Crystal  Symmetry  Functional  Remark  Result
tetragonal MoOCl₃ (molybdenum oxytrichloride)  #113  r2SCAN+U+rVV10  the magnetic order is undecided  net magnetic moment 0.00 μB/atom
trigonal Y₅VB₆C₃  #156  r²SCAN  -  bulk modulus 165 GPa
orthorhombic Ni₂S₃ (nickel(III) sulfide)  #59  r2SCAN+rVV10  -  density 3.94 g/cm³; cohesive energy 4.11 eV/atom; states at Fermi level 0.063 per eV per atom
tetragonal titanium tin silicide (Ti₅Sn₂Si)  #140  r²SCAN  -  volume 17.4 Å³/atom